Calculations on Cd$_{2}$SiGeAs$_{4}$ in I$\bar{4}$ with r2SCAN meta-GGA yield a theoretical energy gap of 0.6 eV.